Simulation summary

| Compound | Space group | System | experimental value | Theory | Result |
|---|---|---|---|---|---|
| SnAgSb | F-43m | (110) surface plane, 11.9 Å film | - | DFT-PBEsol | surface energy 0.54 J m⁻² |
| Pt2SeS3 | P-3m1 | - | - | SCAN+rVV10 | average volume per atom 19.3 A^3/atom |
| SnGa$_4$AlLa$_3$O$_{14}$ | P3 | - | - | MACE-MPA-0 (machine-learned potential) | E$_f$ -2.70 eV/atom |
| SrH$_2$O$_2$ | Pnma | Ba$_\text{Sr}$, 1 in 8 | - | rev-vdW-DF2 | theoretical largest gap near E$_F$ 3.892 eV; theoretical gap between the highest occupied and lowest unoccupied levels 3.892 eV |
| Al$_2$B$_4$N$_5$P | P1 | C$_\text{N}$ (site 2 of 3), 1 in 15 | - | DFT-r2SCAN | total magnetic moment per cell 1 μ_B; maximum atom-resolved spin moment 0.134 μ_B |
| LaLuO3 | P3m1 | - | LaLuO3 (perovskite, Pnma): optical gap 5.6 eV | HSE06@PBE | theoretical direct gap E$_g$,dir 6.099 eV |
| La2ZnSi | P21/m | (010) surface, 10.3 Å film | - | vdW-DF3-opt1 | electron work function 3.06 eV |
| IrPd2Sn4 | R-3m | (11-20) surface, 10.5 Å film | - | DFT-HSE06 | electron work function 4.61 eV |
| Ba2Y2Te3SeH2 | Fmmm | - | - | DD-PBE0 | theoretical bandgap energy 1.69 eV |
| NaN3 | R-3m | (10-10) surface, 7.4 Å film | - | DFT-PBEsol | electron affinity (EA) 2.56 eV |
| SnGeZrF$_8$ | Cm | - | - | rev-vdW-DF2 | theoretical density 3.951 g/cm3; average nearest-neighbor distance ⟨d$_{NN}$⟩ 2.019 angstrom; unit cell dimension a 9.921 angstrom; unit-cell edge length b 7.501 angstrom; unit-cell edge length c 5.146 angstrom; conventional unit cell angle β 107.4 degrees |
| A15 V3Ge | Pm-3n | - | - | PBEsol+DMFT | largest long-lived d-shell local moment in the paramagnetic state 0.305 μ_B; largest instantaneous d-shell magnetic moment 1.886 μ_B |